Simulation summary

[vdW-DF-cx] AgF2 (I4/mcm), (101) surface, 3.7 Å film: work function = 7.02 eV
[HSE] Nb4InB2P (P-6m2), (11-20) surface, 8.2 Å film (remark: doubtful: it includes the strain energy of another functional's geometry): surface energy = 2.87 J/m²
[AM05] W5Si3 (C2/c), Bi substituting for W (15-fold site), 1 in 20: density of states within about 0.4 eV of the Fermi level = 0.568 states/eV per atom
[EV93] Bi2O2S (C2/c, monoclinic), Pb substituting for Bi, 1 of 16 replaced (remark: doubtful): net spin moment of the cell = 0.994 μB
[DFT-LDA] In2S2Se (C2/c, monoclinic), (001) face, d_slab = 11.9 Å: calculated band gap = 0.94 eV
[GGA-PBEsol] ZrAu3 (Pmmn, orthorhombic), (100) face, d_slab = 4.8 Å: work function = 4.65 eV
[r²SCAN] Ba4ZnIn2 (I4/mmm): lattice constant a = 8.483 Å, lattice constant c = 8.241 Å
[HSE] BaPt (P63/mmc, hexagonal), (11-20) face, d_slab = 10.0 Å: calculated band gap = 0.00 eV
[HSE] CaRuPtSi2 (I-4m2, tetragonal), neutral native Ca interstitial, 25-atom supercell: density of states within about 0.4 eV of the Fermi level = 0.236 states/eV per atom
[GGA-PBEsol] cubic perovskite BaNbO3 (Pm-3m, cubic), Cs substituting for Ba, 1 of 8 replaced: density of states within about 0.4 eV of the Fermi level = 0.259 states/eV per atom
[HSE] Sr2Zn4GaSn3 (P-4m2), In substituting for Sn (4-fold site), 1 in 12 (remark: doubtful: it includes the strain energy of another functional's geometry): substitution energy = 0.11 eV
[DFT-LDA] Sr2CaSnTe4 (P2/m, monoclinic), neutral Ca vacancy, 32 atoms per supercell, pure elements as reference (remark: doubtful: it includes the strain energy of another functional's geometry): defect formation energy = 5.56 eV
[GGA-PBEsol] V10Ge7 (P-31m, trigonal), Sb substituting for Ge (12-fold site), 1 of 14 replaced: density of states within about 0.4 eV of the Fermi level = 0.825 states/eV per atom
[r²SCAN] ordered BeHg0.5Zn0.5S2 (Cm, monoclinic), neutral Li in an interstitial position, 32-atom supercell: largest shift of a host atom = 0.903 Å
[r2SCAN+D4] H2Cd2O3, neutral H vacancy in a sheet, 28-atom supercell (remark: doubtful): work function = 4.80 eV
[vdW-DF3-opt1] Ti4TaRu (C2/m, monoclinic) (remark: doubtful: it includes the strain energy of another functional's geometry): energy of formation = -0.25 eV per atom
[GGA-PBEsol] K4H4Se2Mo5O23 (C2, monoclinic), N substituting for O (site 1 of 24), 1 of 46 replaced: net spin moment of the cell = 1 μB, largest spin moment on one atom = 0.315 μB
[HSEsol] Cs2AuCdO (P-1, triclinic), neutral Cs vacancy (3-fold site), 30-atom supercell: density of states within about 0.4 eV of the Fermi level = 0.120 states/eV per atom
[PET-OMAD-S (machine-learned potential)] InBiS2 (P21/m, monoclinic): shear modulus (Hill average) = 15.48 GPa, Young's modulus (Hill average) = 41.44 GPa, Poisson's ratio (Hill average) = 0.339, longitudinal speed of sound in a polycrystal = 3.211 km/s, transverse speed of sound in a polycrystal = 1.586 km/s, elastic Debye temperature = 178.6 K
[r²SCAN] MnCuGa (P63/mmc): net moment = 1.21 μB per atom
[r²SCAN] CaScTiPt2 (I-4m2, tetragonal): density of states within about 0.4 eV of the Fermi level = 0.734 states/eV per atom
[r²SCAN] Hf3Ge2 (P4/mbm, tetragonal), Li substituting for Hf (4-fold site), 1 of 18 replaced: density of states within about 0.4 eV of the Fermi level = 0.532 states/eV per atom
[MS-PBEl] Ca4IrPt (C2/c), (001) surface, 10.5 Å film (remark: doubtful: it includes the strain energy of another functional's geometry): surface energy = 0.75 J/m²
[optB86b-vdW] AgLiCdSiSe4 (I-4, tetragonal): mean electron mass = 0.16 electron masses